Crystal	System	Functional	Remark	Result
Nb(110) with 0.8 Br per nm² on its terrace	etch step *Nb + *Br → NbBr(g) (the Nb is an adatom, and takes Br from the terrace), 1.23 nm² cell	RPBE//r2SCAN+rVV10	not checked against measurements; its electronic state is in doubt	ΔE_rxn (to adsorbed products) 0.18 eV
non-crystalline SiO2 with 4.1 surface OH groups per square nanometer	(2,4-dimethylpentadienyl)(ethylcyclopentadienyl)ruthenium adsorbed on a full inhibitor layer of (dimethylamino)trimethylsilane (bound by SiMe3(NMe2) + H* → SiC3H9* + C2H7N; 2.8 per nm²), 1.45 nm² cell	rev-vdW-DF2//r2SCAN+rVV10	not checked against measurements; one patch of a glass that a learned potential made; the slab has a lower form	ΔE_ads for the molecularly adsorbed state (negative = stable) -0.47 eV